Calculated properties

MgSnSe2 (R-3m) (at 2 GPa) was studied in r2SCAN, where its lowest zone-center optical phonon frequency (negative if imaginary) equals 53.30 cm^-1. Within MACE-MPA-0 (machine-learned potential), Co3NiRu4 (No. 229) (remark: doubtful: the cell is unstable against strain in DFT) is found to have an elastic stiffness constant C11 of 225.2 GPa, an elastic stiffness constant C12 of 261.8 GPa and an elastic stiffness constant C44 of 177.8 GPa. Within PBEsol, Y2Cu6B (No. 225) is found to have a volume per atom of 14.5 Å^3/atom. AgCuZnSiS4 (No. 82) was studied in LDA, where its E_f equals -0.60 eV atom⁻¹. Au6BSn2 (Fm-3m) (on the lattice of Ni6BSn2) was studied in r2SCAN (remark: doubtful), where its electronic density of states near the Fermi level (within about 0.2 eV) equals 0.312 states/eV per atom. BaSiF6 (No. 225) ((001) in-plane biaxial strain of +1.5%) was studied in r2SCAN, where its lowest zone-center optical phonon frequency (negative if imaginary) equals 15.83 cm^-1, its average high-frequency dielectric constant equals 1.732, its long-wavelength index of refraction (isotropic average) equals 1.316 and its birefringence (n_e − n_o) equals 0.003. Na2PbOTe (No. 123) was studied in r2SCAN, where its energy at which optical absorption first reaches 10 per micrometre equals 1.024 eV, its R(589 nm) equals 37.31 %, its n(589 nm) equals 3.799, its extinction coefficient κ (λ = 589 nm) equals 1.099, its n(193 nm) equals 1.618 and its extinction coefficient κ (λ = 193 nm) equals 1.326. AgZnAlSe3 (No. 8) was studied in HSE06, where its calculated minimum vertical band gap equals 1.694 eV.